formula, space group, method, modulus of elasticity in shear [GPa], E-modulus [GPa], ν, ρ_calc [g cm⁻³], inverse volume compressibility [GPa], universal elastic anisotropy (AU), lab value
CaZnAsF, P4/nmm, r²SCAN, 34.4, 87.8, 0.28, 4.78, 65.2, 0.71, -
Ca₃Ag₂Au, Cmmm, r²SCAN, 16.6, 44.2, 0.33, 6.02, 44.3, 0.28, -
Sr₂PdAu₃Zn₄, P4̄m2, r²SCAN, 12.7, 36.1, 0.42, 9.05, 75.9, 2.8, -
CaNi₄Ir, Cmmm, r²SCAN, 74.1, 190, 0.28, 9.14, 142, 0.13, -
C₉H₁₆N₃O₂P, P2₁, r2SCAN+rVV10, 6.5, 16.9, 0.30, 1.49, 13.8, 1.1, -
Ti₂VAuC, P4/mmm, r²SCAN, 115, 285, 0.24, 8.46, 185, 0.28, -
Ru(SO4)2, C2/m, r2SCAN+rVV10, 13.7, 34.8, 0.27, 3.48, 17.5, 8.1, -
Si₅O(PO₄)₆, R3̄, r²SCAN, 71.3, 169, 0.18, 2.79, 85.5, 0.24, -
US₂O₉, P1̄, r²SCAN, 15.6, 39.8, 0.27, 4.31, 24.3, 3.0, -
TaSb₂, C2/m, r²SCAN, 78.7, 190, 0.21, 10.3, 108, 0.39, "bulk modulus = 131.2 GPa (monoclinic, third-order Birch-Murnaghan fit, high-pressure synchrotron XRD)"
K₃AgSn₃Se₈, P4/nbm, r2SCAN+rVV10, 12.6, 31.8, 0.26, 4.60, 21.7, 0.43, "density = 4.592 g/cm³ (tetragonal, single crystal, calculated from X-ray cell)"
La₄IrZn, F4̄3m, r²SCAN, 18.5, 49.5, 0.34, 7.68, 50.5, 0.06, -
SrAlTaO₅, C2/c, r²SCAN, 63.6, 164, 0.29, 5.87, 122, 2.3, -
LuCoSn, Pnma, r²SCAN, 51.9, 128, 0.24, 9.84, 80.1, 0.12, -
ScZrCu₂Sn₂, P3m1, r²SCAN, 64.3, 159, 0.24, 7.33, 99.0, 0.16, -
antiperovskite Nd₃PbN, Pm3̄m, r2SCAN+rVV10, 52.7, 131, 0.24, 8.69, 84.7, 0.11, -